Calculated properties

Calculations on ordered Zn0.5Cd0.5Se (space group P-4m2) with DFT (PBEsol) yield an ω_max(Γ) of the simulation cell of 204.0 cm^-1 and a formation energy referenced to the F-43m phases of CdSe and ZnSe of 12.40 meV/atom.
With rigid-ion Morse (force field), we obtain for SnTiSi2O8 (space group P3) an ω_max(Γ) of the simulation cell of 1056 cm^-1.
With DFT (PBEsol), we obtain for AlIn2GaTe4 (space group I222) an ω_max(Γ) of the simulation cell of 197.6 cm^-1.
With DFT (PBE), we obtain for MoZrLiNaO6 (space group R3) an ω_max(Γ) of the simulation cell of 847.6 cm^-1 and a formation energy referenced to the R3 phases of Li2ZrMoO6 and Na2ZrMoO6 of 14.28 meV/atom.
With MACE-MPA-0 (machine-learned potential), we obtain for Hg3CdSeSTe2 (space group Cm) an ω_max(Γ) of the simulation cell of 220.6 cm^-1 and a formation energy referenced to the Cmm2 phases of CdHg3Se2Te2 and CdHg3S2Te2 of 0.848 meV/atom.
With PET-OMAD-S (machine-learned potential), we obtain for B3 BeS an ω_max(Γ) of the simulation cell of 645.1 cm^-1.
Calculations on Zr4CaBa3O12 (space group P-42m) with rigid-ion Morse (force field) yield an ω_max(Γ) of the simulation cell of 951.2 cm^-1.
With DFT (PBE), we obtain for ZnCdO2 (space group P-4m2) an ω_max(Γ) of the simulation cell of 476.5 cm^-1 and a formation energy referenced to the F-43m phases of ZnO and CdO of 22.82 meV/atom.
With DFT (PBE), we obtain for ordered In0.5Al0.5P (space group Cm) an ω_max(Γ) of the simulation cell of 407.8 cm^-1.
Calculations on InBiSTe2 (space group Cm) with PBE+D3(BJ) yield an ω_max(Γ) of the simulation cell of 196.4 cm^-1.
Calculations on WNb2HfO8 (space group Pmmm) with PET-OMat-S (machine-learned potential) yield an ω_max(Γ) of the simulation cell of 748.0 cm^-1.
Calculations on InB3N4 (space group P-43m) with DFT (PBEsol) yield an ω_max(Γ) of the simulation cell of 991.7 cm^-1 and a formation energy referenced to the F-43m phases of BN and InN of 700.7 meV/atom.